Computed values

K2 Mo3 O12 Th1 (space group #15), window: 120 400
functional: r²SCAN
Raman efficiency of the most intense line between 120 and 400 cm⁻¹: 115.9 10⁻⁹ per cm and steradian
Raman efficiency summed over all non-longitudinal modes between 120 and 400 cm⁻¹: 452.0 10⁻⁹ per cm and steradian
integrated intensity of the strongest Raman peak between 120 and 400 cm⁻¹ relative to the whole spectrum: 11 %
highest zone-centre vibrational wavenumber excluding the longitudinal-optical (LO) shift: 970 1/cm

O3 P1 Sn1 (space group #14), window: 120 400
functional: r²SCAN
Raman efficiency of the most intense line between 120 and 400 cm⁻¹: 25.3 10⁻⁹ per cm and steradian
Raman efficiency summed over all non-longitudinal modes between 120 and 400 cm⁻¹: 83.0 10⁻⁹ per cm and steradian
integrated intensity of the strongest Raman peak between 120 and 400 cm⁻¹ relative to the whole spectrum: 9 %
highest zone-centre vibrational wavenumber excluding the longitudinal-optical (LO) shift: 1115 1/cm